Calculated properties

| Compound | Space group | Theory | Second-order elastic constant C44 [GPa] | ν_VRH | Polycrystalline longitudinal elastic wave velocity vl [km/s] | Polycrystalline transverse sound velocity [km/s] | Debye temperature derived from elastic moduli [K] |
|---|---|---|---|---|---|---|---|
| MgPo | F-43m | PBEsol+SOC | 11.88 | 0.367 | 2.769 | 1.268 | 127.9 |
| ordered Ba0.5Ca0.5AgP | P-3m1 | DFT (PBEsol) | 35.53 | 0.256 | 4.524 | 2.590 | 303.6 |